BaCd2Sb2 [P-3m1, no. 164] by PBE (remark: doubtful) → D(E) averaged from about 0.2 eV below to about 0.2 eV above E_F 0.042 states/eV per atom
BaO8Sc2Si2 [P-3, no. 147] by PBE → conduction-band effective mass 0.55 m_e
BaF2O2Sn [R3m, no. 160] by SevenNet-0 (machine-learned potential) (remark: without LO-TO splitting) → highest Γ-point phonon frequency 610 cm⁻¹
CoCu3Ni2Sn2 [Pm, no. 6], +3% axial strain in the [100] direction by LDA → D(E) averaged from about 0.2 eV below to about 0.2 eV above E_F 0.598 states/eV per atom, strain energy 3.875 meV/atom, uniaxial normal stress (compression negative) 3.209 GPa
Al2AsP [P3m1, no. 156] by LDA → calculated smallest valence-to-conduction band gap at the same k-point 2.058 eV
B2 CoFe by PBEsol → D(E) averaged from about 0.2 eV below to about 0.2 eV above E_F 0.725 states/eV per atom, average band velocity magnitude at E_F 3.848 10⁵ m/s, spin polarization ratio near the Fermi energy -57.16 %, highest spin moment of any atom 2.732 Bohr magnetons [experiment: ordered moment 2.9 μB (for Fe)]
AlAsInP [Pmm2, no. 25] by PET-OMat-S (machine-learned potential) → ΔH_f -0.37 eV/atom
Na2CoGaO4 [P-3m1] by SevenNet-0 (machine-learned potential) → mean atomic volume 10.6 Å3/atom
Nb2O5 [Pmmn, no. 59], biaxially strained by +1.5% in the (010) plane by r2SCAN+rVV10 → conduction-band effective mass 0.77 m_e [experiment: Nb2O5 (α): electron mass 4 m_e (oxygen-deficient, n-type, Seebeck effect)]
CdSnO3 [C2/m], -2.4% uniaxial strain along [010] by TPSS → conduction-band effective mass 0.20 m_e
Co3Fe2Pt3 [P-4m2, no. 115], biaxially strained by +1.6% in the (001) plane by rSCAN → D(E) averaged from about 0.2 eV below to about 0.2 eV above E_F 0.609 states/eV per atom, spin polarization ratio near the Fermi energy -56.82 %, highest spin moment of any atom 3.292 Bohr magnetons
C2PbSi [P3m1, no. 156] by PET-MAD-S 1.6 (machine-learned potential) → mean atomic volume 14.2 Å3/atom
rock-salt AgF [Fm-3m], +1% biaxial strain in the (110) plane, other dimensions held by LDA → average band velocity magnitude at E_F 2.211 10⁵ m/s, strain energy 1.501 meV/atom, mean biaxial stress (tension positive) 1.761 GPa
Au2CdLiRh4 [Pmmm, no. 47] by PBE (remark: doubtful: it includes the strain energy of another functional's geometry) → ΔH_f 0.18 eV/atom
Al4As6GaIn [C222, no. 21], biaxially strained by +2.4% in the (001) plane, cell otherwise fixed by PET-MAD-S 1.6+D3(BJ) (machine-learned potential) → strain energy 12.02 meV/atom, mean biaxial stress (tension positive) 3.293 GPa
AlN [F-43m, no. 216], biaxially strained by -1.6% in the (110) plane by PBE → strain energy 7.825 meV/atom, mean biaxial stress (tension positive) -7.333 GPa